| Compound | Symmetry | Method | Result |
|---|---|---|---|
| Li4 O6 Os1 Sc1 | C2, No. 5 | DFT (r2SCAN) | elastic modulus c44 42.9 GPa; elastic modulus c55 47.8 GPa; elastic modulus c66 78.4 GPa; elastic modulus c15 19.8 GPa; elastic modulus c25 -22.2 GPa; elastic modulus c35 -1.8 GPa |
| Ir3 Si1 Zr2 | R-3m, No. 166 | DFT (r2SCAN) | elastic modulus c11 442 GPa; elastic modulus c12 145 GPa; elastic modulus c13 146 GPa; elastic modulus c33 424 GPa; elastic modulus c44 75.1 GPa; elastic modulus c14 1.9 GPa |
| N7 Zr8 | C2/m, No. 12 | DFT (r2SCAN) | elastic modulus c46 23.7 GPa |
| Nb1 O7 P2 | P2₁, No. 4 | DFT (r2SCAN) | elastic modulus c44 74.6 GPa; elastic modulus c55 29.4 GPa; elastic modulus c66 61.5 GPa; elastic modulus c15 -26.9 GPa; elastic modulus c25 -37.2 GPa; elastic modulus c35 -23.7 GPa |
| Ga2 Sr2 Zn15 | R-3m, No. 166 | DFT (r2SCAN) | elastic modulus c11 140 GPa; elastic modulus c12 42.9 GPa; elastic modulus c13 33.1 GPa; elastic modulus c33 161 GPa; elastic modulus c44 53.4 GPa; elastic modulus c14 -1.0 GPa |
| Nb2 O23 Rb4 Si8 | P-1, No. 2 | DFT (r2SCAN) | elastic modulus c45 -8.4 GPa; elastic modulus c46 -1.0 GPa; elastic modulus c56 0.5 GPa |
| Ca2 Sn3 Zn6 | P-62m, No. 189 | DFT (r2SCAN) | elastic modulus c11 110 GPa; elastic modulus c12 49.1 GPa; elastic modulus c13 16.9 GPa; elastic modulus c33 101 GPa; elastic modulus c44 14.1 GPa |
| S4 Sb1 Zr1 | C2/m, No. 12 | r2SCAN+rVV10 | elastic modulus c46 -17.8 GPa |
| S2 Se1 Tl6 | P31m, No. 157 | r2SCAN+rVV10 | elastic modulus c11 40.3 GPa; elastic modulus c12 14.1 GPa; elastic modulus c13 17.4 GPa; elastic modulus c33 27.6 GPa; elastic modulus c44 12.9 GPa; elastic modulus c15 7.2 GPa |
| Bi2 Sb1 Zr3 | Cmcm, No. 63 | r2SCAN+rVV10 | elastic modulus c11 133 GPa; elastic modulus c12 56.6 GPa; elastic modulus c13 79.2 GPa; elastic modulus c22 199 GPa; elastic modulus c23 40.1 GPa; elastic modulus c33 200 GPa |
| Ag2 Ga4 Mg3 | C2/m, No. 12 | DFT (r2SCAN) | elastic modulus c11 94.7 GPa; elastic modulus c12 54.7 GPa; elastic modulus c13 58.4 GPa; elastic modulus c22 121 GPa; elastic modulus c23 47.6 GPa; elastic modulus c33 80.6 GPa |
| tau-Zr₂Ni₂₁B₆ | - | DFT (r2SCAN) | elastic modulus c11 360 GPa; elastic modulus c12 183 GPa; elastic modulus c44 93.1 GPa |